We ran r²SCAN on HSE06 geometries on a substitutional rhenium impurity at the silicon site in 4H-silicon carbide (4H polytype, charge +1, spin 1, on the quasi-cubic site of Si, about C3v symmetry, nucleus: Si with 4 C at 1.88 to 1.90 Å, 3.16 Å from the atom with the most spin, mean of 9 alike) and found that its atomic spin population (Voronoi partitioning) is 0.025 electrons. We ran r²SCAN on HSE06 geometries on the silicon–scandium complex ($\mathrm{Si_{Hf}}$–$\mathrm{Sc_{Hf}}$) in HfO$_2$ (hafnium oxide) in No. 29 (charge 0, spin 1/2, about C1 symmetry, nucleus: Hf with 7 O at 2.05 to 2.37 Å, 3.57 Å from the atom with the most spin) (remark: a lower, rearranged state exists; the electron may be partly the host's own) and found that its atomic spin population (Voronoi partitioning) is -0.001 electrons. We ran DD-PBE0 on HSE06 geometries on the nitrogen–carbon complex ($\mathrm{N_{O}}$–$\mathrm{C_{O}}$) in monoclinic zirconia (charge 0, spin 1/2, on the O site with 4 Zr at a mean 2.21 Å and the O site with 3 Zr at a mean 2.09 Å, about C1 symmetry, nucleus: Zr with 5 O at 2.05 to 2.20 Å, 1 N at 2.11 Å and 1 C at 2.17 Å, 2.11 Å from the atom with the most spin) (remark: this charge is never the stable one) and found that its atomic spin population (Voronoi partitioning) is 0.000 electrons. When the vacancy–tantalum complex ($\mathrm{V_{O}}$–$\mathrm{Ta_{Hf}}$) in ordered Hf$_{0.5}$Zr$_{0.5}$O$_2$ in No. 7 (polar orthorhombic phase, Hf and Zr in alternate (001) planes, charge 0, spin 1/2, on the O site with 2 Hf and 2 Zr at a mean 2.19 Å, about C1 symmetry, nucleus: Hf with 7 O at 2.04 to 2.25 Å, 3.51 Å from the atom with the most spin) is calculated with r²SCAN on HSE06 geometries, the atomic spin population (Voronoi partitioning) is 0.003 electrons. We ran DD-PBE0 on HSE06 geometries on the nickel–gallium complex ($\mathrm{Ni_{i}}$–$\mathrm{Ga_{Si}}$) in Si (silicon) (charge 0, spin 1/2, about Cs symmetry, nucleus: Si with 1 Ni at 2.31 Å and 4 Si at 2.35 to 2.46 Å, 2.31 Å from the atom with the most spin) and found that its atomic spin population (Voronoi partitioning) is 0.063 electrons. When a substitutional silicon impurity at the phosphorus site in GaP (gallium phosphide) (charge 0, spin 1/2, about Cs symmetry, nucleus: P with 4 Ga at 2.34 to 2.37 Å, 3.91 Å from the atom with the most spin) is calculated with hybrid DFT (HSE06) (remark: probably depends on the cell's size; sensitive to the k-mesh), the atomic spin population (Voronoi partitioning) is 0.027 electrons, the integrated s spin density inside the atomic PAW sphere is 0.001 electrons, the site-projected net spin of p character (PAW sphere) is 0.017 electrons and the d-orbital spin population in the atom's PAW sphere is 0.001 electrons.